Simulation summary

OCH3-bearing α-cristobalite SiO2(101), 4.9 per nm², one impact of a neutral 25 eV Ar atom, incident along the normal, on a line that passes 2.00 Å from H 1.9 Å above the top and 1.51 Å from H 0.6 Å above the top, slab at 0 K, at the moment of the greatest force on the projectile by PBEsol on r2SCAN geometries (remark: not checked against measurements; one trajectory, not a mean) -> potential energy (relative to the slab at rest and the projectile far away) 11.73 eV
pristine (100) facet of TiN, one impact of a neutral 50 eV Ar atom, incident along the normal, aimed at a point 0.1 Å from the highest Ti atom, on a line that passes 0.10 Å from Ti 0.2 Å below the top and 0.10 Å from N 2.2 Å below the top, slab at 0 K, at the moment of the greatest force on the projectile by r2SCAN+rVV10 on r2SCAN geometries (remark: not checked against measurements; one trajectory, not a mean) -> potential energy (relative to the slab at rest and the projectile far away) 30.18 eV
H/Si(111) at 1 ML on top Si sites with 5.2 H atoms per nm² swapped for Cl, one impact of a neutral 25 eV Ar atom, polar angle 0°, aim 0.1 Å from highest Si, trajectory clearing H at 1.5 Å above the top by 0.10 Å and Si at the top by 0.10 Å, T_slab = 0 K, at F_max on the projectile by r2SCAN+rVV10 on r2SCAN geometries (remark: not checked against measurements; one trajectory, not a mean) -> potential energy (relative to the slab at rest and the projectile far away) 7.29 eV
unsupported monolayer h-BN, one impact of a neutral 25 eV Ar atom, incident along the normal, aimed at a point 0.1 Å from the middle of the widest gap between the top atoms, on a line that passes 1.35 Å from N at the top and 1.38 Å from B at the top, slab at 0 K, at the moment of the greatest force on the projectile by PBEsol on r2SCAN geometries (remark: not checked against measurements; one trajectory, not a mean) -> potential energy (relative to the slab at rest and the projectile far away) 12.08 eV
bare W(100) slab, one impact of a neutral 25 eV He atom, incidence along the surface normal, lateral distance 0.93 Å to an W at the top and 1.44 Å to an W 1.5 Å below the top, slab temperature 0 K, at peak projectile force by r2SCAN (remark: not checked against measurements; one trajectory, not a mean) -> potential energy (relative to the slab at rest and the projectile far away) 21.93 eV